compound  symmetry  case  functional  remark  formation energy [eV]
Mg7In2Ga  P3m1, trigonal  neutral Mg vacancy defect (next to 4 In and 6 Mg), 70-atom supercell, elemental reference states  r2SCAN  doubtful  0.8
ZrTaIr2  P4/mmm, tetragonal  neutral Ir vacancy defect, 32-atom supercell, elemental reference states  r2SCAN  -  2.6
Sc4InAlN6  P2/m, monoclinic  neutral O interstitial, 24-atom supercell, elemental reference states  LDA  doubtful: it includes the strain energy of another functional's geometry  -0.7
LaZnRhGe2  I-4m2, tetragonal  neutral C interstitial, 25-atom supercell, elemental reference states  SevenNet-l3i5 (machine-learned potential)  -  2.3
CrNi9Cu2  P4/mmm, tetragonal  neutral Ni antisite on the Cr site, 48-atom supercell, elemental reference states  PBEsol  doubtful  0.1
Nb3In  P4/mmm, tetragonal  neutral In vacancy defect, 32-atom supercell, Nb-rich conditions  PET-MAD-S 1.6 (machine-learned potential)  -  2.6
PtAu4Ag  Cmmm, orthorhombic  neutral Au antisite on the Pt site, 36-atom supercell, elemental reference states  r2SCAN  -  -0.1
AuCu4Sn3  Pmm2, orthorhombic  neutral Sn vacancy defect (site 1 of 3), 32-atom supercell, elemental reference states  r2SCAN  -  1.7
PbO  I4/m, tetragonal  neutral Pb self-interstitial, 24-atom supercell, Pb-rich conditions  rev-vdW-DF2  -  1.4
Ti4N  Cmmm, orthorhombic  neutral N self-interstitial, 30-atom supercell, Ti-rich conditions  LDA  doubtful: it includes the strain energy of another functional's geometry  -0.6
Ca2Ag5Zn2  P4/mmm, tetragonal  neutral Ag vacancy defect (next to 2 Zn), 36-atom supercell, elemental reference states  r2SCAN  -  0.6
ScHfTaO6  P42nm  neutral Ta vacancy, 36-atom cell, from the pure elements  PBEsol  -  18.3
Ba3Pt7Sn2  C2/m  neutral Sn vacancy, 36-atom cell, from the pure elements  PET-OMAD-S (machine-learned potential)  -  1.4
Ca6AuAg  I4/mmm, tetragonal  neutral Ca vacancy defect (13-fold site), 32-atom supercell, elemental reference states  PBEsol  doubtful: it relaxed to a cell whose proportions differ from the given one's by over 8%  1.5
MnAl5  P-62m  neutral O interstitial, 36-atom cell, Mn-rich  LDA  doubtful: it includes the strain energy of another functional's geometry  -3.1
In2Ga2Al3Sb7  Imm2, orthorhombic  neutral Sb antisite on the In site, 28-atom supercell, elemental reference states  rVV10  doubtful: it includes the strain energy of another functional's geometry  1.4
ScRhCu2  P4/mmm, tetragonal  neutral Rh antisite on the Cu site, 32-atom supercell, elemental reference states  HSE06  doubtful: it includes the strain energy of another functional's geometry  -1.4
Ba3InSe4Cl  I4/mcm, tetragonal  neutral Ba vacancy defect (14-fold site), 36-atom supercell, elemental reference states  PBEsol  doubtful  7.0
Hf5Se4  I4/m, tetragonal  neutral Hf vacancy defect (13-fold site), 27-atom supercell, Hf-rich conditions  r2SCAN  -  1.2
Ba4GeTeI2  P2/m, monoclinic  neutral Ge antisite on the Te site, 32-atom supercell, elemental reference states  TM  doubtful: it includes the strain energy of another functional's geometry  3.3
Sc4Ir3Ag  P4/mmm, tetragonal  neutral Ag vacancy defect, 32-atom supercell, elemental reference states  PBEsol  -  1.2
Hf6RuGa2  P-62m  neutral Hf-on-Ga antisite, 27-atom cell, from the pure elements  HSE06  doubtful: it includes the strain energy of another functional's geometry  1.7
Cd5Zn2S6Se  R3m, rhombohedral  neutral Se self-interstitial, 42-atom supercell, elemental reference states  HSE06  -  2.0
Sr2Ag5Ga3  P-4m2  neutral Sr vacancy, 30-atom cell, from the pure elements  r2SCAN  -  3.2
HfWTi3C5  R3m, rhombohedral  neutral Ti vacancy defect (site 3 of 3), 40-atom supercell, elemental reference states  r2SCAN+SOC  doubtful: it includes the strain energy of another functional's geometry  9.3
InGa5Sb6  R3, rhombohedral  neutral Sb vacancy defect (site 2 of 4), 24-atom supercell, elemental reference states  HSE06  doubtful: it includes the strain energy of another functional's geometry  3.5
Mg4NiCu2  R-3m, rhombohedral  neutral Mg antisite on the Ni site, 28-atom supercell, elemental reference states  PET-OMat-S (machine-learned potential)  -  0.6
TiNbMo2  Fm-3m, cubic  neutral Ti antisite on the Nb site, 32-atom supercell, elemental reference states  r2SCAN  -  0.3
PdGeSe4  -  neutral Pd vacancy defect in a sheet, 36-atom supercell, elemental reference states  LDA  doubtful: it includes the strain energy of another functional's geometry  4.4
ScAgZrSe4  Imma, orthorhombic  neutral Zr vacancy defect, 28-atom supercell, elemental reference states  PET-MAD-S 1.6+D3(BJ) (machine-learned potential)  -  7.7
TiRu3Al2  P4/mmm, tetragonal  neutral Al antisite on the Ru site (next to 8 Al), 24-atom supercell, elemental reference states  HSE06  doubtful: it includes the strain energy of another functional's geometry  0.0
Ge6SiC  R3m, rhombohedral  neutral Si vacancy defect, 32-atom supercell, elemental reference states  SOGGA11  doubtful: it includes the strain energy of another functional's geometry  3.2